Computed values

According to r2SCAN+rVV10, a neutral In monovacancy in In5As3S3 (#8) (In-rich regime) has a defect formation enthalpy ΔHf of 2.72 eV.
According to r2SCAN, a neutral O monovacancy in CaLaFeTiO6 (#7) (O-rich regime) has a defect formation enthalpy ΔHf of 4.61 eV.
According to r2SCAN, a neutral O monovacancy in Ba2LaRuO6 (#12) (O-rich regime) has a defect formation enthalpy ΔHf of 4.00 eV.
At the r2SCAN+rVV10 level, a neutral Cu monovacancy in Cu2BeGeTe4 (#82) (Cu-rich regime) shows a defect formation enthalpy ΔHf of 0.18 eV.
According to r2SCAN, a neutral O vacancy in Cu3(AsO4)2 (P-1) (O-rich) has a defect formation enthalpy ΔHf of 1.99 eV.
According to HSE06, a neutral O monovacancy in ordered Sn0.5Ge0.5O2 (#109) (O-rich regime) has a defect formation enthalpy ΔHf of 4.28 eV.
At the r2SCAN level, a neutral Se monovacancy in CdIn4As4Se (#160) (Se-rich regime) shows a defect formation enthalpy ΔHf of 2.85 eV.
At the r2SCAN level, a neutral Fe monovacancy in FePd13 (#12) (Fe-rich regime) shows a defect formation enthalpy ΔHf of 1.92 eV.
According to r2SCAN, a neutral N vacancy in CaThN2 (R-3m) (N-rich) has a defect formation enthalpy ΔHf of 3.80 eV.
According to r2SCAN, a neutral Pb monovacancy in PZT 50/50 (#107) (Pb-rich regime) has a defect formation enthalpy ΔHf of 4.33 eV.
At the r2SCAN level, a neutral Pd monovacancy in PdGa (#198) (Pd-rich regime) shows a defect formation enthalpy ΔHf of 1.70 eV.
According to r2SCAN+rVV10, a neutral Ag vacancy in Cs2Ag2ZrTe4 (C222) (Ag-rich) has a defect formation enthalpy ΔHf of 1.27 eV.
According to r2SCAN, a neutral Se monovacancy in AgMg2AlSe4 (#121) (Se-rich regime) has a defect formation enthalpy ΔHf of 3.45 eV.
At the r2SCAN level, a neutral O monovacancy in 6H-perovskite Ba3BiRu2O9 (O-rich regime) shows a defect formation enthalpy ΔHf of 3.35 eV.
At the r2SCAN level, a neutral Ca vacancy in Ca2Pd2Si (Fdd2) (Ca-rich) shows a defect formation enthalpy ΔHf of 1.99 eV.
According to B3LYP, a neutral Se monovacancy in CuAlGeSe4 (#82) (Se-rich regime) has a defect formation enthalpy ΔHf of 1.95 eV.